Simulation summary

r2SCAN+rVV10 run on initially bare diamond(100), with symmetric dimers (2×1), after adsorbing 15.8 HF per nm², removal of one surface atom as CF(g), surface area of 1.01 nm² per cell (remark: not checked against measurements; an upper bound; r2SCAN+rVV10's magnetism here may be an artefact) finished: removal energy at the easiest site found, with any ligands taken from the surface = 9.09 eV
HSE06//r2SCAN+rVV10 run on 29.8 H/nm² adsorbed on the initially bare 4H-SiC (11-20) surface, removal of one surface atom as CH4(g), surface area of 1.07 nm² per cell (remark: not checked against measurements; a rebuilt layer, which a real surface needn't reach; an upper bound) finished: removal energy at the easiest site found, with any ligands taken from the surface = 2.06 eV
rev-vdW-DF2//r2SCAN+rVV10 run on initially bare Nb(110), after adsorbing 1.1 S per nm², removal of one surface atom as Nb(g), 0.92 nm² cell (remark: not checked against measurements; an upper bound) finished: removal energy at the easiest site found, with any ligands taken from the surface = 8.62 eV
HSE06//r2SCAN+rVV10 run on Ge(110), with one H on each top Ge atom, after replacing 4.4 H per nm² by Cl, removal of one surface atom as GeCl(g), 1.36 nm² cell (remark: not checked against measurements; an upper bound) finished: removal energy at the easiest site found, with any ligands taken from the surface = 4.12 eV
r2SCAN+rVV10 run on α-quartz SiO2(10-10) with 7.6 vicinal silanols per nm², after replacing 7.6 OH per nm² by F, removal of one surface atom as SiF4(g), surface area of 1.31 nm² per cell (remark: not checked against measurements; an upper bound) finished: removal energy at the easiest site found, with any ligands taken from the surface = 9.19 eV
HSE06//r2SCAN+rVV10 run on initially bare hexagonal La2O3(0001), after adsorbing 7.5 HCl per nm², removal of one surface atom as H2O(g), 1.20 nm² cell (remark: not checked against measurements; a rebuilt layer, which a real surface needn't reach; an upper bound) finished: removal energy at the easiest site found, with any ligands taken from the surface = 1.60 eV
rev-vdW-DF2//r2SCAN+rVV10 run on initially bare Si(111), with adatoms and rest atoms (2×2), after adsorbing 7.8 I per nm², removal of one surface atom as SiI4(g), 1.53 nm² cell (remark: not checked against measurements; a rebuilt layer, which a real surface needn't reach; an upper bound) finished: removal energy at the easiest site found, with any ligands taken from the surface = 2.76 eV
r2SCAN+rVV10 run on GaN(10-10) whose top Ga and N atoms carry one NH2 and one H respectively, after F has displaced 6.1 NH2 per nm², removal of one surface atom as GaF3(g), surface area of 0.99 nm² per cell (remark: not checked against measurements; an upper bound) finished: removal energy at the easiest site found, with any ligands taken from the surface = 7.24 eV
rev-vdW-DF2//r2SCAN+rVV10 run on initially bare α-Al2O3(0001), after adsorbing 2.9 HF per nm², removal of one surface atom as AlF3(g), 1.37 nm² cell (remark: not checked against measurements; an upper bound) finished: removal energy at the easiest site found, with any ligands taken from the surface = 6.40 eV
rev-vdW-DF2//r2SCAN+rVV10 run on originally bare ZrN(100) in which 2.4 N per nm² were replaced by 3 F apiece, removal of one surface atom as NF3(g), surface area of 0.84 nm² per cell (remark: not checked against measurements; an upper bound) finished: removal energy at the easiest site found, with any ligands taken from the surface = 16.59 eV
RPBE//r2SCAN+rVV10 run on InP (110) surface, bare before adsorption, with 4.1 × 10¹⁴ O atoms/cm² adsorbed, removal of one surface atom as In(g), surface area of 1.47 nm² per cell (remark: not checked against measurements; a rebuilt layer, which a real surface needn't reach; an upper bound) finished: removal energy at the easiest site found, with any ligands taken from the surface = 2.58 eV
r2SCAN+rVV10 run on (100) surface of Si0.5Ge0.5, reconstructed p(2×2) with buckled dimers and initially bare, after adsorbing 6.5 H per square nanometre, removal of one surface atom as SiH4(g), surface area of 1.23 nm² per cell (remark: not checked against measurements; an upper bound; one random arrangement of the alloy) finished: removal energy at the easiest site found, with any ligands taken from the surface = 4.23 eV